PW91 run on In₃NAs₂ (space group Imm2, no. 44), (001)-plane biaxial strain: +3% finished: elastic strain energy = 9.858 meV per atom, average in-plane stress (σxx + σyy)/2 (tensile > 0) = 2.157 GPa
PET-MAD-S 1.6 (machine-learned potential) run on Li2CuN (space group P3m1), +4.5% uniaxial strain along [11-20] finished: elastic strain energy = 6.149 meV per atom, stress along the uniaxial loading direction (positive for tension) = 3.993 GPa
PET-OMat-S (machine-learned potential) run on K3RbSeTe4 (space group Imm2), -1.5% biaxial strain in the (001) plane finished: elastic strain energy = 1.614 meV per atom, average in-plane stress (σxx + σyy)/2 (tensile > 0) = -0.414 GPa
PET-OMAD-S (machine-learned potential) run on ordered Zr₀.₈Hf₀.₂O₂ (space group R3̄m, no. 166), (0001)-plane biaxial strain: -1% finished: elastic strain energy = 2.234 meV per atom, average in-plane stress (σxx + σyy)/2 (tensile > 0) = -3.337 GPa